DFT results

NaTlTe2 in I-42d by r2SCAN+rVV10 => bulk modulus K 18 GPa
rock salt BaTe in #225 by r2SCAN meta-GGA => bulk modulus K 31 GPa; vs experiment: bulk modulus = 35.8 GPa
Sc$_6$Ni$_{18}$Ge$_{11}$ (scandium nickel germanide) in #71 by r2SCAN meta-GGA => bulk modulus K 164 GPa
Nb3Cu in Pm-3n by r2SCAN meta-GGA => bulk modulus K 176 GPa
Ba$_2$PbTiO$_6$ (barium lead titanium oxide) in #99 by r2SCAN meta-GGA => bulk modulus K 126 GPa
CdIn$_2$Cl$_6$ (cadmium indium chloride) in #149 by r2SCAN+rVV10 => bulk modulus K 21 GPa
Mg-Pt-Bi compound MgPtBi in #216 by r2SCAN+rVV10 => bulk modulus K 96 GPa
V4S7 in P21/m by r2SCAN meta-GGA => bulk modulus K 29 GPa
Si2(CN2)N2 in Cc by r2SCAN+rVV10 => bulk modulus K 60 GPa
Zr$_9$S$_2$ (zirconium sulfide) in #14 by DFT (PBEsol) => bulk modulus K 118 GPa
Sr$_7$CaIr$_2$O$_{12}$ (strontium calcium iridium oxide) in #155 by r2SCAN meta-GGA => bulk modulus K 110 GPa
SrMgMo$_4$O$_{14}$ (strontium magnesium molybdenum oxide) in #2 by r2SCAN meta-GGA => bulk modulus K 26 GPa